Calculated properties

r2SCAN with HSE06 band edges run on C (Fd-3m), interstitial Pd, in the growth that favours it most finished: formation energy with Fermi level at valence band top (charge +2) = 21.62 eV, formation energy with Fermi level at valence band top (charge +1) = 21.75 eV, formation energy with Fermi level at valence band top (charge 0) = 22.63 eV, formation energy with Fermi level at valence band top (charge -1) = 26.44 eV